First-principles data

Crystal, Symmetry, Case, Functional, Remark, Result
Sr2MgPd3Ge4, P-4m2, "neutral Mg-on-Pd antisite (5-fold site), 30 atoms per supercell", optB88-vdW, -, density of states within about 0.4 eV of the Fermi level 0.462 states/eV per atom
TiVO3, R3c, -, HSE06, not the ground state, magnetic moment 0.6 μB/atom
β-HgB4O7, -, "Al-on-Hg substitution, 1 of 4 replaced", r2SCAN+D4, -, substitution energy -3.3 eV
Ba3Mn2S6, Fmmm, "Cs-on-Ba substitution (8-fold site), 1 of 9 replaced", HSE06, -, net spin moment of the cell 23.76 μB; largest spin moment on one atom 3.903 μB
Pd2GeO6, -, "As-on-O substitution (next to 2 Ge and 1 Pd) in a sheet, 1 of 30 replaced", HSE06, doubtful, ionization potential 7.6 eV
RhSnTe, P21/c, -, PET-OMAD-S+D3(BJ) (machine-learned potential), without LO-TO splitting, highest zone-center phonon 246 cm-1
WMo4S4Se6, -, "As-on-S substitution (site 4 of 4) in a sheet, 12.5% As substitution", r2SCAN, -, height between the outermost atoms 3.486 Å; mean distance from the doped site to its 3 nearest neighbours 2.554 Å; change in area per atom 0.650 %
Ca3Y3AgS8, R-3m, "neutral S vacancy (6-fold site), 30-atom cell", r2SCAN+rVV10, -, theoretical widest gap near the Fermi level 0.546 eV; theoretical gap between filled and empty levels 0.546 eV
CoPtNi2, P4/mmm, "neutral Pt vacancy, vs. pure elements, 32 atoms/cell", r2SCAN+rVV10, doubtful: it includes the strain energy of another functional's geometry, formation energy 2.8 eV
In4Al2NP5, Pm, "neutral interstitial P, 24 atoms per supercell", r2SCAN, -, net spin moment of the cell 1 μB; largest spin moment on one atom 0.160 μB
Cr5Fe3(010) slab, Cmmm, d_slab = 3.9 Å, PBEsol+DMFT, -, largest lasting moment of a d shell in the paramagnet 2.197 μB; largest instantaneous moment of a d shell 2.588 μB
CrRh, P4/mmm, -, PBEsol, -, elastic Debye temperature 576.3 K